First-principles data

Task: estimate the DD-r2SCAN result for an Al dopant on a Hf site next to a Nb dopant on a Hf site (Al_Hf–Nb_Hf) in monoclinic HfO2 (#14) (lowest formation energy configuration for each q) (remark: its two charges lie on unlike sites or axes; not checked against measurements).
Answer: transition level ε(0/−) measured from the VBM 4.51 eV, linear pressure coefficient of ε(0/-1) − E_VBM 22 meV/GPa and pressure coefficient of EC − ε(0/-1) -14 meV/GPa

Task: estimate the DD-RSH-CAM result for a Cr dopant on an Al site (Cr_Al) in InAl3As4 (#215) (alloy with an ordered atomic arrangement) (remark: less sure for a partly filled d or f shell; this method missed its lab check).
Answer: transition level ε(0/−) measured from the VBM 0.69 eV and transition level ε(0/−) measured down from the CBM 1.57 eV

Task: estimate the HSE06 result for a Bi dopant on a Se site (Bi_Se) in B1 PbSe (remark: spin-orbit coupling matters here, and is left out; may be too deep; this method missed its lab check).
Answer: transition level ε(0/−) measured from the VBM 0.15 eV and transition level ε(0/−) measured down from the CBM 0.57 eV

Task: estimate the HSE06 result for C at an interstitial site (C_i) in InAlP2 (#115) (remark: a lower state may be missing; a charge may not be stable; this method missed its lab check).
Answer: transition level ε(2+/+) measured from the VBM 0.12 eV and transition level ε(2+/+) measured down from the CBM 2.14 eV

Task: estimate the HSE06 result for an Al dopant on a Zr site next to an Y dopant on a Hf site (Al_Zr–Y_Hf) in HfZrO4 (#7) (ordered alloy, lowest-energy configuration for each charge state) (remark: its two charges lie on unlike sites or axes; not checked against measurements).
Answer: transition level ε(0/2−) measured from the VBM 1.49 eV, linear pressure coefficient of ε(0/-2) − E_VBM -4 meV/GPa and pressure coefficient of EC − ε(0/-2) 15 meV/GPa

Task: estimate the DD-r2SCAN result for a Mg dopant on an Al site next to a Si dopant on an Al site (Mg_Al–Si_Al) in θ-Al2O3 (lowest formation energy configuration for each q) (remark: the pair may not be bound; not checked against measurements).
Answer: transition level ε(0/2−) measured from the VBM 7.95 eV, linear pressure coefficient of ε(0/-2) − E_VBM 20 meV/GPa and pressure coefficient of EC − ε(0/-2) 25 meV/GPa

Q: What does DD-r2SCAN give for a Ge dopant on a Ga site next to a N vacancy (Ge_Ga–V_N) in GaN (M_tot = 0 μ_B at q = +2, M_tot = 1 μ_B at q = +1, metastable state at q = +1) (remark: the pair isn't bound at some charges)?
A: The transition level ε(2+/+) measured from the VBM is 2.44 eV and the transition level ε(2+/+) measured down from the CBM is 1.25 eV.

Q: What does DD-r2SCAN give for Ga at a substitutional site next to Te at a substitutional site (Ga_Si–Te_Si) in Si (net magnetization 0 μB (q = +1), 1 μB (q = 0)) (remark: depends on the cell's size)?
A: The transition level ε(+/0) measured from the VBM is 1.03 eV and the transition level ε(+/0) measured down from the CBM is 0.12 eV.

Q: What does DD-r2SCAN give for a C dopant on a La site (C_La) in hexagonal La2O3 (net magnetization 1 μB (q = +2), 0 μB (q = +1)) (remark: the same atoms are lower as another defect; the host itself traps this carrier about as well)?
A: The transition level ε(2+/+) measured from the VBM is 1.09 eV and the transition level ε(2+/+) measured down from the CBM is 4.94 eV.

Q: What does DD-r2SCAN give for a B dopant on an Al site next to a N vacancy (B_Al–V_N) in AlN (net magnetization 1 μB (q = 0), 0 μB (q = -1))?
A: The transition level ε(0/−) measured from the VBM is 5.28 eV and the transition level ε(0/−) measured down from the CBM is 1.37 eV.

Task: estimate the G0W0@r2SCAN + r2SCAN relaxation energies result for an Ir dopant on an Y site (Ir_Y) in YAG (Y3Al5O12) (remark: spin-orbit coupling matters here, and is left out; less sure for a partly filled d or f shell; an unsure finite-size correction; the carriers may be the host's own; a charge may not be stable; the host's gap may be too narrow; not converged with the cell's size; not checked against measurements).
Answer: transition level ε(3+/2+) measured from the VBM 0.63 eV

Task: estimate the HSE06 on r2SCAN geometries result for an extra Sn atom in porous OSG (SiCOH) with CH3:Si = 2:3 (energetically preferred site of each cell, arithmetic mean over cells) (remark: not checked against measurements; the glass is a bond-switching model).
Answer: transition level ε(2+/+) measured from the VBM 2.26 eV and transition level ε(+/0) measured from the VBM 3.65 eV

Task: estimate the r2SCAN with HSE06 band edges result for F at an interstitial site (F_i) in ferroelectric LiNbO3 (remark: a lower state may be missing; the guest may have taken a host atom's site; the carriers may be the host's own; a charge may not be stable; the host's gap is unsure; the carriers probably lie mostly on the host's atoms).
Answer: transition level ε(4+/3+) measured from the VBM 0.84 eV and transition level ε(4+/3+) measured down from the CBM 4.19 eV

Q: What does dielectric-dependent range-separated hybrid r2SCAN give for Pb_Sn defect in a free-standing 1T-SnSe2 monolayer (remark: the defect holds the carrier little better than the perfect sheet does; such values missed their lab check)?
A: The transition level ε(2+/+) measured from the VBM is 0.35 eV, the transition level ε(2+/+) measured down from the CBM is 2.01 eV, the (+2/+1) charge transition level relative to the vacuum level is -6.70 eV, the transition level ε(+/0) measured from the VBM is 0.22 eV, the transition level ε(+/0) measured down from the CBM is 2.14 eV and the (+1/0) charge transition level relative to the vacuum level is -6.83 eV.

Q: What does r2SCAN give for a N dopant on an O site next to a Nb dopant on a Sn site (N_O–Nb_Sn) in rutile SnO2 (lowest formation energy configuration for each q) (remark: the pair may not be bound; its two charges lie on unlike sites or axes; not checked against measurements)?
A: The transition level ε(+/0) measured from the VBM is 0.57 eV, the linear pressure coefficient of ε(+1/0) − E_VBM is -5 meV/GPa and the pressure coefficient of EC − ε(+1/0) is 59 meV/GPa.

Q: What does HSEsol give for Pd on Zn's site in wurtzite ZnO (P63mc) (in its lowest form at each charge) (remark: not checked against measurements)?
A: The transition level ε(+/0) measured from the VBM is 1.15 eV, the linear pressure coefficient of ε(+1/0) − E_VBM is -11 meV/GPa and the pressure coefficient of EC − ε(+1/0) is 25 meV/GPa.